First-principles data

formula, symmetry, method, result
SrGaSbO, P63mc, "the study of doping limits (r²SCAN+rVV10, against HSE06's band edges)", E_CBM − E_pin for n-type doping 0.13 eV; p-type doping limit above the VBM -0.89 eV
BiInS3, "Pnma, orthorhombic", "the study of doping limits (r²SCAN+rVV10, against HSE06's band edges)", E_CBM − E_pin for n-type doping 0.71 eV
Ba3Bi2Se6, "C2/m, monoclinic", "the study of doping limits (r²SCAN+rVV10, against HSE06's band edges)", "E_CBM − E_pin for n-type doping -0.25 eV; p-type doping limit above the VBM 1.43 eV; higher of the two doping limits, each measured into the gap from its band edge 1.43 eV"
Li2Mg3SnP4, "P-42m, tetragonal", "the study of doping limits (r²SCAN, against HSE06's band edges)", E_CBM − E_pin for n-type doping 0.18 eV; p-type doping limit above the VBM 1.25 eV; minimum of the electron and hole doping limits 0.18 eV
Bi4In2S9, "P-3c1, trigonal", "the study of doping limits (r²SCAN+rVV10, against HSE06's band edges)", "E_CBM − E_pin for n-type doping 0.10 eV; p-type doping limit above the VBM 0.29 eV; higher of the two doping limits, each measured into the gap from its band edge 0.29 eV"
Ca15OsO16, "Im-3m, cubic", "the study of doping limits (r²SCAN, against HSE06's band edges)", E_CBM − E_pin for n-type doping 3.77 eV
KAc3GeTe3, "R3m, rhombohedral", "the study of doping limits (r²SCAN+rVV10, against HSE06's band edges)", E_CBM − E_pin for n-type doping -0.07 eV; p-type doping limit above the VBM 0.58 eV
Bi2Ge2O7, Fd-3m, "the study of doping limits (r²SCAN, against HSE06's band edges)", E_CBM − E_pin for n-type doping 1.62 eV